Simulation summary

| formula | symmetry | case | theory | remark | calculated lowest direct bandgap [eV] |
|---|---|---|---|---|---|
| Ca2Ti2SnO8 | C2/m | +1.5% axial strain in the [001] direction | DD-RSH-CAM | - | 6.576 |
| W2SSe3 | P3m1 | - | DD-r2SCANH | - | 1.717 |
| Cd2Hg3Te5 | I-4m2 | - | HSE06 | - | 0.536 |
| Rb2AgF5 | P4/mmm | -1.5% axial strain in the [100] direction | HSE06 | doubtful | 0.474 |